DFT results

1. a-Al2O3 with an OH site density of 7.2 sites/nm², reaction Hf(MeCp)2Me(OMe) → Hf(MeCp)2(OMe)* + Me* (Hf(MeCp)2Me(OMe) = methoxo(methyl)bis(methylcyclopentadienyl)hafnium), in-plane cell area 2.22 nm²: rev-vdW-DF2//r2SCAN+rVV10 (remark: not checked against measurements; one patch of a glass that a learned potential made; other bonds change too; the slab has a lower form) reaction energy (from the separated reactants to the adsorbed products) -0.45 eV
2. reaction Ir(EtCp)* → Ir* + (EtCp)* on Ir(211): optB88-vdW//rev-vdW-DF2 (remark: this method puts whole depositions too far uphill) reaction energy (each species adsorbed separately) 0.04 eV
3. decomposition of surface-bound RuO4 to surface-bound RuO3 and oxygen adatom on Ru(0001): r2SCAN+rVV10//rev-vdW-DF2 (remark: this method puts whole depositions too far uphill) reaction energy (each species adsorbed separately) -1.35 eV
4. amorphous TiO2 with 4.1 OH per nm², reaction O-H* + Ru(tmm)(CO)3 → O-Ru(CO)3(tmm·H)* (Ru(tmm)(CO)3 = tricarbonyl(trimethylenemethane)ruthenium), 1.46 nm² cell: optB88-vdW//r2SCAN+rVV10 (remark: not checked against measurements; one patch of a glass that a learned potential made) reaction energy (from the separated reactants to the adsorbed products) -1.34 eV
5. decomposition of adsorbed SiI2OC(CH3)(CHC(CH3)(O)) to adsorbed SiIOC(CH3)(CHC(CH3)(O)) and adsorbed I on the Ru/Si-terminated (110) face of RuSi in the CsCl structure: RPBE//rev-vdW-DF2 (remark: not checked against measurements) reaction energy (each species adsorbed separately) -0.11 eV
6. the reaction MoO(OH)I2* → MoO2I2* + H* on Mo(110): r2SCAN+rVV10//rev-vdW-DF2 (remark: this method puts whole depositions too far uphill) reaction energy (each species adsorbed separately) -1.20 eV
7. Cu2O(100) with 5.6 bridging OH per nm² (a model of copper's native oxide), reaction AlMe3 → AlMe2* + Me* (AlMe3 = trimethylaluminium), 1.43 nm² cell: rev-vdW-DF2//r2SCAN+rVV10 (remark: not checked against measurements) reaction energy (from the separated reactants to the adsorbed products, with the surface annealed) -0.64 eV
8. pristine TiN(100), reaction MoCl5 → MoCl4* + Cl* at a full inhibitor layer of butanal (bound by butanal → C4H7O* + ½ H2; 5.6 per nm²), less one molecule per cell,, in-plane cell area 1.78 nm²: rev-vdW-DF2//r2SCAN+rVV10 (remark: not checked against measurements; a product has no bond to the surface, and might desorb; its electronic state is in doubt) reaction energy (from the separated reactants to the adsorbed products) -1.71 eV
9. silicon-rich hydrogenated amorphous silicon nitride (SiN:H) with 13% H (modelled as Si52N56H16), reaction Si-N + H2O → Si-OH + H-N of one molecule with one Si-N bond, at one 1.71 Å bond picked as typical, with the attacked Si bonded to 4 N, and the leaving N to 3 Si at angles of 105° and 117° to the bond: PBE0-D3(BJ) on r2SCAN+rVV10 geometries (remark: the same calculation in r2SCAN+rVV10 missed its lab check on reaction energies; the glass is a bond-switching model; other bonds change too; the attacked bond doesn't fully break) reaction energy (from the free gas and the empty glass, negative if favourable) 0.18 eV
10. the reaction CH2C* → CHC* + H* on Si-terminated PtSi(011) (axes b < a < c): r2SCAN+rVV10//rev-vdW-DF2 (remark: not checked against measurements; the surface itself rearranges) reaction energy (each species adsorbed separately) -0.32 eV
11. Ge(110):H (1 H per top Ge), etch step (*Ge)(*GeH)2GeCl + HCl(g) → (*Ge)(*GeH)GeCl2 + *GeH2 (HCl breaking the Ge-Ge chain bond), A_cell = 1.36 nm²: HSE06-D3(BJ)//r2SCAN+rVV10 (remark: not checked against measurements) reaction energy (from the separated reactants to the product) 1.02 eV
12. W(CH3)_ads → W_ads + CH3_ads on tungsten (110): optB88-vdW//rev-vdW-DF2 (remark: this method puts whole depositions too far uphill) reaction energy (each species adsorbed separately) -0.25 eV
13. Pt(CH3)3* fragmentation step giving Pt(CH3)2* + CH3* on an Pt(111) slab: optB88-vdW//rev-vdW-DF2 (remark: this method puts whole depositions too far uphill) reaction energy (each species adsorbed separately) -0.16 eV
14. F-terminated α-quartz SiO2(0001) (9.7 F/nm²), etch step (*O)SiF3 + HF(g) + HF(g) → *OH + HF(g) + SiF4(g) (HF breaking the last Si-O back bond, with a second HF as the proton's relay; once the site has reacted with 1 HF), A_cell = 1.44 nm²: rev-vdW-DF2//r2SCAN+rVV10 (remark: not checked against measurements) reaction energy (from the separated reactants to the separated products) -0.19 eV, reaction energy (from the separated reactants to the adsorbed products, before desorption) -0.93 eV, desorption energy of both gaseous products 0.74 eV
15. the reaction CHC* → C2* + H* on Si-terminated NiSi2(111): r2SCAN+rVV10//rev-vdW-DF2 (remark: not checked against measurements) reaction energy (each species adsorbed separately) 0.39 eV
16. Mo(NH)F* dissociation to Mo(NH)* and F* on the Mo/N termination of β-Mo2N(001): rev-vdW-DF2 (remark: this method puts whole depositions too far uphill; the program warned about an electronic state) reaction energy (each species adsorbed separately) 1.09 eV